Simulation summary

- CoCl3 (space group No. 148): r2SCAN+U net magnetization 0.00 Bohr magnetons per atom
- Ra2TeF2 (space group No. 164): r2SCANh net magnetization 0.00 Bohr magnetons per atom
- LiLu2AuO4 (space group No. 160): DFT-HSE06 net magnetization 0.00 Bohr magnetons per atom
- FeGe4P4 (space group No. 1): DFT-r2SCAN net magnetization 0.00 Bohr magnetons per atom
- Ba2SF2 (space group No. 164): DFT-HSE06 net magnetization 0.00 Bohr magnetons per atom
- CsMnFeSe3 (space group C2221): DFT-r2SCAN net magnetization 0.00 Bohr magnetons per atom
- CuAsCl (space group No. 166): DFT-r2SCAN net magnetization 0.00 Bohr magnetons per atom
- HfZr4SnSb3 (space group C2/m): DFT-r2SCAN net magnetization 0.00 Bohr magnetons per atom
- Cs2CuInCl6 (space group No. 164): r2SCAN+rVV10 net magnetization 0.00 Bohr magnetons per atom
- WOsPt (space group No. 11): DFT-r2SCAN net magnetization 0.00 Bohr magnetons per atom
- Na2CdO2 (space group No. 15): DFT-PBEsol net magnetization 0.00 Bohr magnetons per atom
- YMnPt (space group No. 189): DFT-r2SCAN net magnetization 0.00 Bohr magnetons per atom
- SmLuP2 (space group No. 166): DFT-r2SCAN (remark: 4f moments left out) net magnetization 0.00 Bohr magnetons per atom
- LaCuSe2 (space group No. 14): DFT-r2SCAN net magnetization 0.00 Bohr magnetons per atom
- Ra2MnCl6 (space group P-3): r2SCAN+U net magnetization 0.00 Bohr magnetons per atom
- PbGeTeSe (space group No. 160): DFT-PBE net magnetization 0.00 Bohr magnetons per atom
- GaOF (space group No. 59): r2SCAN+rVV10 net magnetization 0.00 Bohr magnetons per atom
- LiCr2F6 (space group No. 102): DFT-r2SCAN net magnetization 0.78 Bohr magnetons per atom
- KNOF2 (space group No. 62): DFT-r2SCAN net magnetization 0.00 Bohr magnetons per atom
- Dion–Jacobson CsBa2Ta3O10: DFT-PBE net magnetization 0.00 Bohr magnetons per atom
- Na2Co2O5 (space group No. 37): r2SCAN+rVV10 net magnetization 0.00 Bohr magnetons per atom
- covellite CuS (space group P63/mmc): DFT-r2SCAN net magnetization 0.00 Bohr magnetons per atom
- Zr3Ni4Ge2Te2 (space group I-42m): DFT-r2SCAN net magnetization 0.00 Bohr magnetons per atom
- Sr2YCu3O7 (space group No. 47): DFT-r2SCAN net magnetization 0.00 Bohr magnetons per atom
- LuCu3BeS4 (space group Pc): DFT-HSE06 net magnetization 0.00 Bohr magnetons per atom
- ZrCu2Cd (space group No. 225): DFT-r2SCAN net magnetization 0.00 Bohr magnetons per atom
- Nb6PtAu (space group No. 200): DFT-r2SCAN net magnetization 0.00 Bohr magnetons per atom
- Li5DyS4 (space group No. 160): DFT-r2SCAN (remark: 4f moments left out) net magnetization 0.00 Bohr magnetons per atom
- Ba2SrMoO6 (space group P21/c): DFT-PBEsol net magnetization 0.00 Bohr magnetons per atom
- Yb2ZrS4 (space group C2/m): DFT-r2SCAN net magnetization 0.00 Bohr magnetons per atom
- HfNiIr2 (space group No. 123): DFT-r2SCAN net magnetization 0.00 Bohr magnetons per atom
- PtCuBe2 (space group No. 4): DFT-r2SCAN net magnetization 0.00 Bohr magnetons per atom